| crystal | system | theory | remark | ΔE_r (each adsorbed species calculated separately) [eV] |
|---|---|---|---|---|
| the reaction HCO* → CO* + H* on Ni/Si-terminated NiSi(111) | - | rev-vdW-DF2 | not checked against measurements | 0.51 |
| H abstraction from NH3* by Me-amd* yielding NH2* and HMe-amd* on the (10-11) surface of ruthenium | HMe-amd: N,N'-dimethylacetamidine, Me-amd: N,N'-dimethylacetamidinate | r²SCAN+rVV10//rev-vdW-DF2 | not checked against measurements | 0.00 |